Simulation summary

TiCu3Al8 (space group C222), at 12 GPa by r2SCAN => a-axis lattice constant 4.836 Å, b-axis length 8.636 Å, c lattice constant 8.056 Å, density 4.485 g/cm³, nearest-neighbor distance averaged over all atoms 2.469 Å
Cu$_{2}$MgSiSSe$_{3}$ (space group Cm, #8) by HSE06 => a-axis lattice constant 7.940 Å, b-axis length 7.968 Å, c lattice constant 6.671 Å, density 4.361 g/cm³, nearest-neighbor distance averaged over all atoms 2.283 Å, ∠(a, c) of the conventional cell 126.0 °